First-principles data

With r²SCAN, we obtain for AlTa3(PO4)6 (R3) a conduction-band effective mass of 6.30 m0. Calculations on orthorhombic La4CrOSe6 (Pmn2_1) with r²SCAN yield a conduction-band effective mass of 5.90 m0. With r2SCAN+rVV10, we obtain for monoclinic Rb2KTl3Cl6 (C2/m) a conduction-band effective mass of 0.50 m0. Calculations on tetragonal CrMoO4F (P4/nmm) with r2SCAN+U yield a conduction-band effective mass of 2.20 m0. With r²SCAN, we obtain for DyCoH6 (R-3m) a conduction-band effective mass of 0.67 m0. Calculations on C10H13NO5 (P-1) with r2SCAN+rVV10 yield a conduction-band effective mass of 8.20 m0. With r²SCAN, we obtain for orthorhombic CaSF (Cmce) a conduction-band effective mass of 0.62 m0. With r2SCAN+rVV10, we obtain for triclinic C5H6ClNO5 (P-1) a conduction-band effective mass of 3.30 m0. Calculations on orthorhombic In4Te3 (Pnnm) with r2SCAN+rVV10 yield a conduction-band effective mass of 0.19 m0. Calculations on cubic NaSrCrH6 (F-43m) with r²SCAN yield a conduction-band effective mass of 1.80 m0. Calculations on monoclinic NaMoO3(IO3) (P2_1) with r²SCAN yield a conduction-band effective mass of 0.94 m0. Calculations on cubic NaBa2TcH6 (Fm-3m) with r²SCAN yield a conduction-band effective mass of 1.30 m0.